Crystal & System & Functional & Remark & Result \\
\hline
Co(0001), with a full layer of H in fcc hollows versus amorphous HfO2 with 6.7 OH per nm² & initial uptake of MoO2Cl2 with no inhibitor, precursor at 10 Pa & transition-state theory on r2SCAN+rVV10 (no better than guessing on published processes) & this method missed its lab check on sticking probabilities; first steps on ideal surfaces, not a film's selectivity; one patch of a glass that a learned potential made; the limits are for a further step that takes 1 s or no time; this approach missed its lab check on selectivity & lower limit of log10 of the uptake rate on H-covered Co over that on HfO2 (250 °C) -24.6; lower limit of log10 of the uptake rate on H-covered Co over that on HfO2 (400 °C) -22.7; lower limit of log10 of the uptake rate on H-covered Co over that on HfO2 (550 °C) -21.5; upper limit of log10 of the uptake rate on H-covered Co over that on HfO2 (250 °C) -12.4; upper limit of log10 of the uptake rate on H-covered Co over that on HfO2 (400 °C) -10.3; upper limit of log10 of the uptake rate on H-covered Co over that on HfO2 (550 °C) -8.9 \\
bare TiN(100) & reaction Mo(CO)6 → Mo(CO)5* + CO* at a full inhibitor layer of hexanethiol (bound by HexSH → C6H13S* + ½ H2; 5.6 per nm²), less one molecule per cell,, 1.78 nm² cell & r2SCAN+rVV10 & not checked against measurements; from a constrained structure, not a true saddle & transition-state energy (relative to the separated reactants) 5.66 eV; activation barrier (from the adsorbed state) 6.21 eV; shift of the transition-state energy by the inhibitor (inhibited less uninhibited surface, each at its best site) 6.75 eV \\
silicon (100) surface, 2×1 dimer reconstruction, with one hydrogen atom on each dimer atom & reaction Si-H* + Hf(OiPr)4 → Si-OiPr* + HfH(OiPr)3 (Hf(OiPr)4 = tetraisopropoxohafnium), cell footprint 2.36 nm², gas pressure set to 10 Pa & transition-state theory on r2SCAN+rVV10 & not checked against measurements & Arrhenius activation energy of desorption of the gaseous product (250 °C) 1.04 eV; log10 of the prefactor of desorption of the gaseous product in s⁻¹ (250 °C) 19.7; log10 of the rate constant of desorption of the gaseous product in s⁻¹ (250 °C) 9.7 \\
a-InGaZnO4 with an OH site density of 6.9 sites/nm² & methoxo(methyl)bis(methylcyclopentadienyl)hafnium adsorbed, cell footprint 1.16 nm², gas pressure set to 10 Pa & transition-state theory on optB88-vdW//r2SCAN+rVV10 & not checked against measurements; one patch of a glass that a learned potential made; the slab has a lower form & log10 of the equilibrium fractional coverage by the intact molecule, ignoring reactions (250 °C) -2.7 \\